r2SCAN meta-GGA gives an O atom (bonded to 1 In, 1 Ga and 1 Zn; 2.71 Å from the defect) at an O vacancy holding one H (charge -1; as H on metal; the missing O was bonded to 2 Ga and 1 Zn; nearest metals Ga at 1.5 Å, Ga at 1.5 Å, Zn at 2.1 Å, Zn at 3.5 Å and Zn at 3.6 Å) in amorphous 1:4:1 indium-gallium-zinc oxide (remark: not checked against measurements; a learned potential made the glass; metals trap two of the electrons, and in HSE06 such forms are almost never as stable as charge +1; without the cell's charged background, about 0.2 eV higher per unit of positive charge; with the core hole its sign may differ) an O 1s binding energy shift in the initial-state approximation, relative to the O mean in the pristine film of -0.60 eV and an initial-state ΔBE(O 1s) vs. the same atom without the defect of 0.17 eV.
r2SCAN meta-GGA predicts that an O atom (bonded to 2 Ga and 1 Zn; 3.57 Å from the defect) at interstitial H (charge +1; as a hydroxyl; nearest metals Ga at 2.3 Å, Ga at 2.4 Å, Ga at 2.6 Å, Ga at 3.3 Å and Ga at 3.3 Å) in amorphous Ga-Zn oxide (Ga:Zn = 2:1) (remark: not checked against measurements; a learned potential made the glass; without the cell's charged background, about 0.2 eV higher per unit of positive charge; with the core hole its sign may differ) has an O 1s binding energy shift in the initial-state approximation, relative to the O mean in the pristine film of -0.10 eV and an initial-state ΔBE(O 1s) vs. the same atom without the defect of -0.12 eV.